Simulation summary

formula, space group, experimental value, theory, E_f [eV atom⁻¹]
Ti3Ru4Si, No. 166, -, r2SCAN meta-GGA, -0.9
Hf3AlC2 MAX phase, No. 194, -, r2SCAN meta-GGA, -0.9
GaZrSe, No. 129, -, r2SCAN meta-GGA, -1.1
V2C, No. 164, "V2C (β, hexagonal, P63/mmc): formation enthalpy = -147.4 kJ/mol, or -0.5092 eV/atom (298 K)", r2SCAN meta-GGA, -0.6
BiSc3Te2, No. 166, -, r2SCAN+rVV10, -1.2
La3Nb2N6, No. 139, -, optB86b-vdW, -1.5
Ca(N3)2, Fddd, formation enthalpy = 3.5 kcal/mol (298 K), HSE06 hybrid DFT, -0.1
CuMn3Br8, No. 12, -, r2SCAN+U+rVV10, -1.0
GdNiGa3, I4mm, -, r2SCAN meta-GGA, -0.6
Ti3NbIr2, Cmmm, -, r2SCAN meta-GGA, -0.7
YVO2(SeO3)2, No. 14, -, HSE06 hybrid DFT, -1.9
Sr3Al2O6, I4/mmm, Sr3Al2O6 (Pa-3): formation enthalpy = -3.3303 eV/atom (298 K), PBE0, -3.0